{"compound": "tetragonal MgPd2Ag", "space_group": "No. 123", "method": "optB88-vdW", "single-crystal elastic constant C13 [GPa]": 107.5, "single-crystal elastic constant C33 [GPa]": 127.5, "single-crystal elastic constant C44 [GPa]": 71.16, "ν (Hill average)": 0.350, "speed of sound (longitudinal, polycrystalline) [km s⁻¹]": 4.301, "vt (polycrystal) [km s⁻¹]": 2.066}
{"compound": "orthorhombic SrNiIn", "space_group": "No. 62", "method": "HSEsol+SOC", "N(E) within ~0.4 eV of EF [states/eV per atom]": 0.495}
{"compound": "rhombohedral Hf3Co4Al", "space_group": "No. 166", "method": "DFT (PBEsol)", "lowest q = 0 optical phonon frequency ν_opt (minus sign if imaginary) [cm^-1]": 95.33}
{"compound": "trigonal PdNi2", "space_group": "No. 164", "method": "DFT-LDA", "N(E) within ~0.2 eV of EF [states/eV per atom]": 1.737, "Fermi velocity averaged over the Fermi surface [10⁵ m/s]": 2.504, "spin polarization around the Fermi energy [%]": -75.50, "largest local magnetic moment (spin contribution) [μB]": 0.724, "element-resolved orbital moment for the most magnetic element [μB]": 0.068}
{"compound": "hexagonal KCdCO3H", "space_group": "No. 187", "method": "SevenNet-l3i5+D3(BJ) (machine-learned potential)", "polycrystalline shear modulus in the Voigt-Reuss-Hill approximation [GPa]": 15.10, "isotropic Young's modulus in the Voigt–Reuss–Hill (VRH) scheme [GPa]": 41.52, "single-crystal elastic constant C11 [GPa]": 80.65, "single-crystal elastic constant C12 [GPa]": 61.01, "single-crystal elastic constant C13 [GPa]": 28.38, "single-crystal elastic constant C33 [GPa]": 102.8}
{"compound": "rhombohedral PtNi3S6", "space_group": "No. 148", "system": "R-3 site ordering, fraction of unlike pairs = 50%", "method": "DFT (r2SCAN)", "N(E) within ~0.4 eV of EF [states/eV per atom]": 0.543, "energy relative to the ordered R3 structure [meV/atom]": -1.424}
{"compound": "cubic CuHf", "space_group": "No. 221", "method": "MACE-MPA-0 (machine-learned potential)", "speed of sound (longitudinal, polycrystalline) [km s⁻¹]": 3.908, "vt (polycrystal) [km s⁻¹]": 1.965, "elastic-constant Debye temperature TD [K]": 255.8}
{"compound": "Ba2LiAg3In4", "space_group": "P-4m2", "method": "DFT (r2SCAN)", "reflectance at 589 nm [%]": 63.79, "refractive index at 589 nm": 1.699, "extinction coefficient at 589 nm": 3.389, "refractive index at 193 nm": 0.826, "extinction coefficient at 193 nm": 1.576}